At the r2SCAN meta-GGA level, Pd4Cu2Ga (P1) shows a plasma frequency of 4.53 eV, a rms Fermi velocity of 5.41 ×10⁵ m/s, a resistivity times mean free path of 13.9 ×10⁻¹⁶ Ω m², a lowest plasma frequency of 4.23 eV, a highest plasma frequency of 4.89 eV and a resistivity times mean free path along best axis of 12.4 ×10⁻¹⁶ Ω m².

At the r2SCAN meta-GGA level, MnCrN2 (No. 194) shows a plasma frequency of 2.31 eV, a rms Fermi velocity of 2.80 ×10⁵ m/s, a resistivity times mean free path of 26.4 ×10⁻¹⁶ Ω m², a lowest plasma frequency of 2.06 eV, a highest plasma frequency of 2.43 eV and a resistivity times mean free path along best axis of 23.5 ×10⁻¹⁶ Ω m².

At the r2SCAN meta-GGA level, SrPt2In7 (No. 139) shows a plasma frequency of 5.53 eV, a rms Fermi velocity of 7.81 ×10⁵ m/s, a resistivity times mean free path of 13.6 ×10⁻¹⁶ Ω m², a lowest plasma frequency of 4.41 eV, a highest plasma frequency of 6.01 eV and a resistivity times mean free path along best axis of 11.7 ×10⁻¹⁶ Ω m².

According to r2SCAN+rVV10, AgBi2Se4 (No. 12) has a plasma frequency of 2.65 eV, a rms Fermi velocity of 3.28 ×10⁵ m/s, a resistivity times mean free path of 25.0 ×10⁻¹⁶ Ω m², a lowest plasma frequency of 1.90 eV, a highest plasma frequency of 3.38 eV and a resistivity times mean free path along best axis of 16.5 ×10⁻¹⁶ Ω m².

At the r2SCAN meta-GGA level, ScRhAl2 (No. 62) shows a plasma frequency of 1.95 eV, a rms Fermi velocity of 2.74 ×10⁵ m/s, a resistivity times mean free path of 38.2 ×10⁻¹⁶ Ω m², a lowest plasma frequency of 1.27 eV, a highest plasma frequency of 2.74 eV and a resistivity times mean free path along best axis of 20.9 ×10⁻¹⁶ Ω m².

At the r2SCAN meta-GGA level, MgNbZn6 (No. 123) shows a plasma frequency of 4.18 eV, a rms Fermi velocity of 4.67 ×10⁵ m/s, a resistivity times mean free path of 15.4 ×10⁻¹⁶ Ω m², a lowest plasma frequency of 3.81 eV, a highest plasma frequency of 4.35 eV and a resistivity times mean free path along best axis of 14.6 ×10⁻¹⁶ Ω m².

At the r2SCAN meta-GGA level, ZrTiNb (Pm) shows a plasma frequency of 2.97 eV, a rms Fermi velocity of 2.38 ×10⁵ m/s, a resistivity times mean free path of 14.5 ×10⁻¹⁶ Ω m², a lowest plasma frequency of 2.08 eV, a highest plasma frequency of 3.68 eV and a resistivity times mean free path along best axis of 9.93 ×10⁻¹⁶ Ω m².

At the r2SCAN meta-GGA level, Sc6MgTe2 (No. 189) shows a plasma frequency of 2.23 eV, a rms Fermi velocity of 2.37 ×10⁵ m/s, a resistivity times mean free path of 25.0 ×10⁻¹⁶ Ω m², a lowest plasma frequency of 1.48 eV, a highest plasma frequency of 3.25 eV and a resistivity times mean free path along best axis of 12.4 ×10⁻¹⁶ Ω m².

At the r2SCAN meta-GGA level, ZrPdGe (No. 11) shows a plasma frequency of 1.73 eV, a rms Fermi velocity of 2.72 ×10⁵ m/s, a resistivity times mean free path of 48.4 ×10⁻¹⁶ Ω m², a lowest plasma frequency of 1.26 eV, a highest plasma frequency of 2.34 eV and a resistivity times mean free path along best axis of 29.2 ×10⁻¹⁶ Ω m².

At the r2SCAN meta-GGA level, YAg6Al6 (No. 71) shows a plasma frequency of 3.99 eV, a rms Fermi velocity of 6.38 ×10⁵ m/s, a resistivity times mean free path of 21.4 ×10⁻¹⁶ Ω m², a lowest plasma frequency of 3.59 eV, a highest plasma frequency of 4.39 eV and a resistivity times mean free path along best axis of 17.6 ×10⁻¹⁶ Ω m².

According to r2SCAN meta-GGA, Pd4Pt4Ag (No. 139) has a plasma frequency of 5.60 eV, a rms Fermi velocity of 3.79 ×10⁵ m/s, a resistivity times mean free path of 7.14 ×10⁻¹⁶ Ω m², a lowest plasma frequency of 5.58 eV, a highest plasma frequency of 5.65 eV and a resistivity times mean free path along best axis of 7.10 ×10⁻¹⁶ Ω m².

According to r2SCAN+rVV10, Ba6BiPo2I3 (C2/m) has a plasma frequency of 3.00 eV, a rms Fermi velocity of 6.37 ×10⁵ m/s, a resistivity times mean free path of 35.6 ×10⁻¹⁶ Ω m², a lowest plasma frequency of 2.94 eV, a highest plasma frequency of 3.03 eV and a resistivity times mean free path along best axis of 34.9 ×10⁻¹⁶ Ω m².